## rutile SnO2 in P42/mnm, Pt on Sn's site
DFT-HSE06 results
d_min(Pt–O), q = +1: 1.94 Å
off-center displacement of Pt (charge state +1): 0.00 Å
d_min(Pt–O), q = 0: 2.01 Å
off-center displacement of Pt (charge state 0): 0.00 Å